compound & space group & theory & result \\
\hline
Ta$_3$Mo & No. 71 & r²SCAN & root mean square Fermi velocity 5.63 10⁵ m/s; intraband plasma frequency for a-axis polarisation 7.66 eV; plasma frequency along the b axis 6.31 eV; plasma energy along the c direction 5.09 eV \\
Ba$_2$PdIn$_3$ & No. 8 & r²SCAN & net spin moment 0.00 μ_B/atom \\
TiPd$_2$Al$_3$ & No. 123 & r²SCAN, intrinsic part, bands filled at 300 K & r²SCAN intrinsic SHC for a spin current polarized along its flow direction 23 ħ/e S/cm; spin-Hall conductivity (SHC) at the r²SCAN level 49 ħ/e S/cm \\
Ta$_4$Ga$_2$C & No. 12 & phonons alone in r²SCAN, at 300 K & electron λ$_{mfp}$ (300 K, r2SCAN) 6.9 nm \\